crystal	system	theory	remark	result
α-cristobalite SiO2(101) slab terminated by 4.9 single Si–OH groups per nm² of surface	etch step (*O)SiCl3 + HCl(g) + H2O(g) → *OH + H2O(g) + SiCl4(g) (HCl breaking the last Si-O back bond, with H2O as the proton's relay; once the site has reacted with 2 HCl), 1.63 nm² cell	HSE06-D3(BJ)//r²SCAN+rVV10	not checked against measurements; a proton is already shared or passed in the adsorbed state; other bonds change too	total adsorption energy of the two co-adsorbed reactants (negative for exothermic adsorption) -1.32 eV
β-Si3N4(0001) terminated with 6.0 NH2/nm² and 6.0 NH/nm²	etch step (*N)2(*NH)SiF + HF(g) + HF(g) → (*N)2SiF2···*NH2 + HF(g) (HF adding across the Si-N back bond (to *NH), with a second HF as the proton's relay), 1.50 nm² cell	RPBE//r²SCAN+rVV10	not checked against measurements; a proton is already shared or passed in the adsorbed state	total adsorption energy of both molecules before reaction, negative if bound -1.04 eV